DFT results

crystal, space group, case, functional, remark, result
InGaO3, R3c, -, DFT-PBE, -, harmonic mean of the directional hole effective masses 1.570 mₑ
SiO2, Fddd, -0.5% biaxial strain in the (001) plane, DFT-r2SCAN, -, harmonic mean of the directional hole effective masses 2.434 mₑ
Sc5SbSe4Te5, Cm, -, DFT (LDA), doubtful: the gap is so narrow that the bands may be inverted, harmonic mean of the directional hole effective masses 0.468 mₑ
SnSiC2, P3m1, -, DFT-PBEsol, -, harmonic mean of the directional hole effective masses 0.465 mₑ; Hill shear modulus 115.8 GPa; Hill-averaged Young's modulus 283.0 GPa; second-order elastic constant C11 332.1 GPa; second-order elastic constant C12 96.28 GPa
Ga2AlN3, Cmc21, -0.8% equibiaxial strain in (001), DFT (LDA), -, harmonic mean of the directional hole effective masses 0.596 mₑ
MgBa2TeO6, Fm-3m, -, DFT-PBE, doubtful, harmonic mean of the directional hole effective masses 1.245 mₑ
YAlO3, R3m, at the lattice parameters of ScAlO3, TPSS, -, harmonic mean of the directional hole effective masses 0.830 mₑ
Al6PAs3Sb2, Pmm2, -, PBEsol+D3, doubtful, harmonic mean of the directional hole effective masses 0.265 mₑ
SiSe2, Ibam, "ε_[001] = -3.6%, uniaxial", PBE+D3, -, harmonic mean of the directional hole effective masses 1.442 mₑ; total energy per atom referenced to zero strain 9.988 meV per atom; uniaxial stress (tension positive) -3.074 GPa
Na4Br3Cl, Pm-3m, -, SCAN, -, harmonic mean of the directional hole effective masses 1.065 mₑ
cubic double perovskite ScPb2SbO6, -, -, DFT (LDA), doubtful, harmonic mean of the directional hole effective masses 1.558 mₑ
PbSc2ZrO6, P4/mmm, -, DFT-PBEsol, doubtful, harmonic mean of the directional hole effective masses 1.075 mₑ
pre-perovskite PbTiO3, -, "uniaxially strained by +2% along [110], zero transverse strain", DFT-PBE, -, harmonic mean of the directional hole effective masses 1.201 mₑ; total energy per atom referenced to zero strain 1.132 meV per atom; uniaxial stress (tension positive) 1.483 GPa
Si3GeO8, P1, -, DFT-PBEsol, doubtful, harmonic mean of the directional hole effective masses 4.380 mₑ
Sc3Al2N5, Immm, -, DFT-PBEsol, -, harmonic mean of the directional hole effective masses 0.390 mₑ
CdZn2SeTe2, Cm, +2.4% equibiaxial strain in (010), vdW-DF2, doubtful: the gap is so narrow that the bands may be inverted, harmonic mean of the directional hole effective masses 0.096 mₑ